First-principles data

We ran GGA-PBE on NbW₂MoC₄ (Pmm2) and found that its D(E) averaged from about 0.2 eV below to about 0.2 eV above EF is 0.373 states/eV per atom. We ran GGA-PBEsol on VTiZrSi₃ (Amm2) and found that its D(E) averaged from about 0.2 eV below to about 0.2 eV above EF is 0.473 states/eV per atom. We ran GGA-PBEsol on ZrNbCN (R3m) (-1% biaxial strain in the (0001) plane) and found that its D(E) averaged from about 0.2 eV below to about 0.2 eV above EF is 0.324 states/eV per atom, its mean Fermi velocity ⟨vF⟩ is 6.838 10⁵ m/s, its energy relative to the unstrained structure is 4.057 meV/atom and its average in-plane stress (tensile positive) is -5.583 GPa. We ran WC on MoTiSi₂ (Pmm2) and found that its D(E) averaged from about 0.2 eV below to about 0.2 eV above EF is 0.470 states/eV per atom and its mean Fermi velocity ⟨vF⟩ is 5.118 10⁵ m/s. We ran revTPSS on Ni₃Co₄Mn (P-4m2) (+2% [001] uniaxial strain) and found that its D(E) averaged from about 0.2 eV below to about 0.2 eV above EF is 0.982 states/eV per atom, its spin polarization P close to the Fermi level is -57.10 % and its largest on-site spin moment is 3.132 μ_B. We ran GGA-PBEsol on WNbC (P3m1) and found that its D(E) averaged from about 0.2 eV below to about 0.2 eV above EF is 0.364 states/eV per atom and its mean Fermi velocity ⟨vF⟩ is 6.230 10⁵ m/s. We ran GGA-PBEsol on TiZrHfN₃ (P3m1) (biaxial ε∥ = +1.5%, (0001) plane) and found that its D(E) averaged from about 0.2 eV below to about 0.2 eV above EF is 0.349 states/eV per atom, its energy relative to the unstrained structure is 6.827 meV/atom and its average in-plane stress (tensile positive) is 6.899 GPa. When GeSe2 (P-3m1) is calculated with LDA (VWN), the D(E) averaged from about 0.2 eV below to about 0.2 eV above EF is 0.343 states/eV per atom and the mean Fermi velocity ⟨vF⟩ is 3.431 10⁵ m/s. We ran GGA-PBE on CoMnAs (P4/nmm) (remark: doubtful) and found that its D(E) averaged from about 0.2 eV below to about 0.2 eV above EF is 0.326 states/eV per atom and its spin polarization P close to the Fermi level is -17.72 %. We ran LDA (VWN) on NbHf₂TiSi₄ (Pmmm) and found that its D(E) averaged from about 0.2 eV below to about 0.2 eV above EF is 0.512 states/eV per atom. We ran GGA-PBEsol on NbVCN (P-6m2) and found that its D(E) averaged from about 0.2 eV below to about 0.2 eV above EF is 0.527 states/eV per atom and its mean Fermi velocity ⟨vF⟩ is 4.577 10⁵ m/s. When Sn₂ZrAg₂Sr (R3m) is calculated with WC, the D(E) averaged from about 0.2 eV below to about 0.2 eV above EF is 0.197 states/eV per atom. We ran GGA-PBEsol on a 2D sheet of SnTaSe₄ and found that its D(E) averaged from about 0.2 eV below to about 0.2 eV above EF is 0.269 states/eV per atom. When Cu₃Pd₃Sb₂ (Pmm2) (at the lattice parameters of Ag₃Cu₃Sb₂) is calculated with LAK, the D(E) averaged from about 0.2 eV below to about 0.2 eV above EF is 0.396 states/eV per atom. When NbCrC₂ (R-3m) is calculated with GGA-PBE, the D(E) averaged from about 0.2 eV below to about 0.2 eV above EF is 0.523 states/eV per atom, the mean Fermi velocity ⟨vF⟩ is 3.725 10⁵ m/s, the spin polarization P close to the Fermi level is 29.25 % and the largest on-site spin moment is 1.843 μ_B. We ran r2SCAN+rVV10 on Cu₂AgSb (F-43m) and found that its D(E) averaged from about 0.2 eV below to about 0.2 eV above EF is 0.284 states/eV per atom and its mean Fermi velocity ⟨vF⟩ is 6.480 10⁵ m/s.